Calculated properties

* Ca3Ta3WN7Cl (Cm), middle pair: HSE06 density of states within about 0.4 eV of the Fermi level 0.099 states/eV per atom
* BaMgAgGa (R3m), neutral Mg-on-Ba antisite, 32-atom cell: HSE06 density of states within about 0.4 eV of the Fermi level 0.422 states/eV per atom
* rhombohedral SrMg2Zn2Ge2 (R-3m): r2SCAN density of states within about 0.4 eV of the Fermi level 0.199 states/eV per atom
* γ-TiAl (P4/mmm), Fe substituting for Al, 6.25% Fe: OFR2 density of states within about 0.4 eV of the Fermi level 0.847 states/eV per atom
* Ti3Fe4P4 (Immm), Mn substituting for Ti (6-fold site), 1 in 9: r2SCAN (remark: doubtful: the cells may be in different spin or electronic states, so their differences needn't come from the stated change) density of states within about 0.4 eV of the Fermi level 0.615 states/eV per atom, spin polarisation near the Fermi level -15.54 %, net spin moment of the cell 9.198 μB
* CuAu-type NiPt, W atom occupying a Ni lattice site (WNi), 1/16 substitution: r2SCAN density of states within about 0.4 eV of the Fermi level 1.005 states/eV per atom, spin polarisation near the Fermi level -58.75 %, net spin moment of the cell 17.87 μB, largest spin moment on one atom 1.019 μB
* Nb2Mo2S7Se (P3m1), neutral S vacancy (site 6 of 7), 36-atom cell: r2SCAN density of states within about 0.4 eV of the Fermi level 0.428 states/eV per atom
* HfZrVS6 (R3), neutral Hf interstitial, 36-atom cell: rVV10 density of states within about 0.4 eV of the Fermi level 0.387 states/eV per atom, spin polarisation near the Fermi level 90.77 %, net spin moment of the cell 8 μB, largest spin moment on one atom 1.661 μB
* Nb2Mn3Ge (P63/mmc), Bi substituting for Ge, 16.7% Bi: PBEsol density of states within about 0.4 eV of the Fermi level 1.065 states/eV per atom, spin polarisation near the Fermi level 43.39 %, net spin moment of the cell 17.39 μB, largest spin moment on one atom 1.157 μB
* tetragonal AgGaAl5 (P4/mmm), Hg atom occupying a Ga lattice site (HgGa), 1/4 substitution: PBEsol density of states within about 0.4 eV of the Fermi level 0.401 states/eV per atom
* cubic Sr2TiGaO6 (Fm-3m), neutral Sr monovacancy (VSr), supercell of 30 atoms: r2SCAN density of states within about 0.4 eV of the Fermi level 0.724 states/eV per atom
* monoclinic TaMo3Si2Ge6 (Pm), Ti atom occupying a Mo lattice site (TiMo) (next to 5 Ge and 4 Si), 1/6 substitution: r2SCAN+SOC density of states within about 0.4 eV of the Fermi level 0.342 states/eV per atom
* Mg8LaZn4 (C2/m): MS0 density of states within about 0.4 eV of the Fermi level 0.353 states/eV per atom
* tetragonal Sc6Ru4CuAu (I4/mmm): MS-B86bl density of states within about 0.4 eV of the Fermi level 0.480 states/eV per atom
* tetragonal TaPd (P4/nmm): optPBE-vdW density of states within about 0.4 eV of the Fermi level 0.647 states/eV per atom
* cubic Sc2Rh6B (Fm-3m), neutral antisite Sc on the Rh sublattice (ScRh), supercell of 36 atoms: HSE06 density of states within about 0.4 eV of the Fermi level 0.490 states/eV per atom
* tetragonal IrPd3 (I4/mmm), neutral Pd monovacancy (VPd) (site 1 of 2), supercell of 32 atoms: HISS density of states within about 0.4 eV of the Fermi level 0.796 states/eV per atom
* Ta4MoRuC2N4 (Cm): PBEsol density of states within about 0.4 eV of the Fermi level 0.433 states/eV per atom, energy of mixing from Ta2MoCN2 and Ta2RuCN2 in the Pm structure 19.93 meV/atom
* Mg2Sc2Au2AgZn (P-4m2): rev-vdW-DF2 density of states within about 0.4 eV of the Fermi level 0.527 states/eV per atom
* hexagonal Rh6BSn4 (P6_3/mmc), neutral Rh monovacancy (VRh), supercell of 44 atoms: PBEsol density of states within about 0.4 eV of the Fermi level 0.309 states/eV per atom
* tetragonal Sr2MgIr4Sn3 (P-4m2): PBEsol density of states within about 0.4 eV of the Fermi level 0.419 states/eV per atom, shear modulus (Hill average) 36.11 GPa, Young's modulus (Hill average) 97.75 GPa, elastic constant C11 151.7 GPa, elastic constant C12 70.47 GPa, elastic constant C13 100.7 GPa
* TiTa2Si4Ge2 (P1): r2SCAN density of states within about 0.4 eV of the Fermi level 0.261 states/eV per atom, energy of mixing from TiTa2Ge6 and TiTa2Si6 in the C222 structure 18.36 meV/atom
* MgGdAg (P31m), Y substituting for Gd, 1 in 9: HISS (remark: not the ground state) density of states within about 0.4 eV of the Fermi level 0.576 states/eV per atom, spin polarisation near the Fermi level 3.60 %, net spin moment of the cell 65.22 μB, largest spin moment on one atom 7.404 μB
* hexagonal La6IrTe2 (P-62m): LDA density of states within about 0.4 eV of the Fermi level 0.975 states/eV per atom
* V3AsN (Cmcm), C substituting for N, 1 in 6: HSE06 density of states within about 0.4 eV of the Fermi level 0.471 states/eV per atom
* V3Ag2SbS6 (P31m): r2SCAN density of states within about 0.4 eV of the Fermi level 0.538 states/eV per atom
* orthorhombic Ag4Zn2Al (Cmmm), Sn atom occupying an Al lattice site (SnAl), 1/4 substitution: LDA density of states within about 0.4 eV of the Fermi level 0.277 states/eV per atom
* monoclinic PtPdNi2Ge4 (Pm), Ga atom occupying a Pt lattice site (GaPt), 1/4 substitution: r2SCAN density of states within about 0.4 eV of the Fermi level 0.343 states/eV per atom
* orthorhombic MoRh2 (Pnma), Fe atom occupying a Rh lattice site (FeRh) (site 1 of 2), 1/16 substitution: BEEF-vdW density of states within about 0.4 eV of the Fermi level 0.732 states/eV per atom
* tetragonal SrRhGa3 (I4mm), neutral Rh monovacancy (VRh), supercell of 25 atoms: r2SCAN density of states within about 0.4 eV of the Fermi level 0.483 states/eV per atom
* hexagonal Zr6FeAl2 (P-62m), neutral antisite Al on the Zr sublattice (AlZr) (14-fold site), supercell of 27 atoms: PBEsol density of states within about 0.4 eV of the Fermi level 0.999 states/eV per atom
* orthorhombic V2RhPt (Cmmm): optPBE-vdW density of states within about 0.4 eV of the Fermi level 0.925 states/eV per atom